orthorhombic NiSbO2 (C2221, orthorhombic), uniaxially strained by +2% along [100] by r2SCAN => longest O–neighbour distance in the first coordination sphere 2.280 Å, average lateral strain -0.697 %
hexagonal CaPtSi2 (P63/mmc, hexagonal) by PBEsol => modulus of rigidity (Hill average) 35.14 GPa, Hill-averaged Young's modulus 91.76 GPa, c11 187.0 GPa, c12 149.1 GPa, c13 43.01 GPa, c33 58.83 GPa
rhombohedral Sc2InAlN4 (R-3m, rhombohedral), ε_biax = +1.5% in the (0001) plane by r2SCAN => E_strained − E_unstrained 7.280 meV atom⁻¹, mean in-plane normal stress in the tension-positive convention 7.237 GPa
Ca2AsPS6 (R3), +0.5% biaxial strain in the (0001) plane by rVV10 => volume 24.6 Å3/atom
In2CH2 (P-3m1) by PBEsol (remark: doubtful) => direction-averaged hole mass mh (harmonic mean) 0.257 mₑ
NaAg2InCl6 (R3) by PBEsol (remark: without LO-TO splitting) => maximum zone-center phonon frequency (no LO-TO splitting) 264 cm^-1
tetragonal LaPdGe2Si (I4mm, tetragonal) by r2SCAN => ρλ along the c-axis 43.24 10⁻¹⁶ Ω m²
tetragonal Ti3NbZn2 (P4/mmm, tetragonal) by PBEsol => K0 125 GPa
rhombohedral MgGa2Te4 (R-3m, rhombohedral) by r2SCAN+D3(BJ) => electron effective mass m* 0.10 mₑ
rhombohedral Ti2InN (R3m, rhombohedral) by PET-OMat-S (machine-learned potential) => formation enthalpy -1.09 eV/atom
tetragonal CaPtSiGe2 (I4mm, tetragonal), ε_biax = +2.4% in the (110) plane by LDA => volume 18.9 Å3/atom
orthorhombic SrIrZn (Imma, orthorhombic) by revTPSS => D(E) averaged from about 0.2 eV below to about 0.2 eV above EF 0.658 states/eV per atom